First-principles data

| crystal | symmetry | system | theory | remark | result |
|---|---|---|---|---|---|
| Hf4C3N | R-3m | +0.5% biaxial strain in the (0001) plane | r2SCAN meta-GGA | - | D(E) averaged from about 0.2 eV below to about 0.2 eV above E_F 0.139 states/eV per atom |
| ZrBr₃ | P6₃/mcm | - | DFT-LDA | doubtful | D(E) averaged from about 0.2 eV below to about 0.2 eV above E_F 0.425 states/eV per atom |
| HfTiSiGe | Pmm2 | under 6 GPa pressure | DFT (PBEsol) | - | D(E) averaged from about 0.2 eV below to about 0.2 eV above E_F 0.521 states/eV per atom |
| AgAl | R-3m | under uniaxial strain of +0.8% in the [0001] direction | PW91 | - | D(E) averaged from about 0.2 eV below to about 0.2 eV above E_F 0.335 states/eV per atom; average band velocity magnitude at E_F 10.25 10⁵ m/s |
| La₂Ir₂I | P6₃/mmc | - | DFT (PBE) | - | D(E) averaged from about 0.2 eV below to about 0.2 eV above E_F 0.715 states/eV per atom; modulus of rigidity (Hill average) 23.04 GPa; Young's modulus E in the Hill approximation 61.35 GPa; elastic stiffness coefficient c11 131.0 GPa; elastic stiffness coefficient c12 90.22 GPa; elastic stiffness coefficient c13 21.74 GPa |
| Ta₂NbAl₆ | C222 | - | BLYP | - | D(E) averaged from about 0.2 eV below to about 0.2 eV above E_F 0.740 states/eV per atom |
| Nb2SnMoS8 | - | sheet | DFT (PBE) | - | D(E) averaged from about 0.2 eV below to about 0.2 eV above E_F 0.389 states/eV per atom |
| Zn3As2 | Pn-3m | - | DFT-LDA | doubtful | D(E) averaged from about 0.2 eV below to about 0.2 eV above E_F 0.174 states/eV per atom |